Calculations on cubic SrTiO₃ (Pm-3m) doped with La on 12.5% of the Sr sites (2.1×10²¹ cm⁻³) (periodic charge-neutral doping, pristine r2SCAN lattice constants, SOC not included) with HSE06 on r2SCAN geometries (remark: this method missed its lab check; forms that distort the whole host were lower) yield an optical effective mass of the undoped host in the rigid-band approximation at the same electron concentration of 0.729 m₀ and an unscreened intraband plasma energy ħω_p of the dopant-free host with the Fermi level rigidly shifted to the same electron density of 1.99 eV.